We ran r2SCAN+rVV10 on ordered Hg0.5Cd0.5Se (space group I-42d, #122) and found that its relative mass taken up as O2 in the first step is 10.2 %.